Computed values

triclinic CuS2C2O6F6 (P-1, No. 2) / DFT (LDA) / largest single-site spin moment (m_max) 0.000 μB
orthorhombic CrAs2 (Pnnm, No. 58) / rSCAN (remark: not the ground state) / largest single-site spin moment (m_max) 3.071 μB
La2CrAlO6 (P4/mmm) / LAK (remark: not the ground state) / largest single-site spin moment (m_max) 2.756 μB
tetragonal U2RuGa8 (P4/mmm, No. 123), +0.8% uniaxial strain along [001] / DFT-HSE06 (remark: not the ground state; doubtful) / largest single-site spin moment (m_max) 2.360 μB / total energy per atom referenced to zero strain 0.531 meV per atom / uniaxial normal stress (compression negative) 1.192 GPa
CuMnPO5 (P-1) / DFT-PBEsol / largest single-site spin moment (m_max) 3.488 μB
EuTaO4 (C2/c) / DFT-r2SCAN / largest single-site spin moment (m_max) 5.850 μB
trigonal AgCoRhF6 (P312, No. 149) / DFT-r2SCAN / largest single-site spin moment (m_max) 2.754 μB / median optical transition energy 7.325 eV
trigonal RbNaRuF6 (P312, No. 149) / DFT-r2SCAN / largest single-site spin moment (m_max) 1.334 μB
monoclinic SrCr2O5 (P21/m, No. 11) / TASK / largest single-site spin moment (m_max) 2.135 μB
monoclinic Ag3RuF7 (Cm, No. 8) / revPBE0 / largest single-site spin moment (m_max) 1.377 μB
trigonal KMnBiCl6 (P312, No. 149), spins alternating (10-11) planes / HSEsol / largest single-site spin moment (m_max) 4.570 μB
orthorhombic Cr2O3 (Immm, No. 71), spins 120° spiral / WC / largest single-site spin moment (m_max) 2.682 μB / E − E(FM start) -55.54 meV per Cr atom; vs experimental value: Cr2O3 (R-3c): ordered moment 2.8 μB (for Cr, 4.2 K)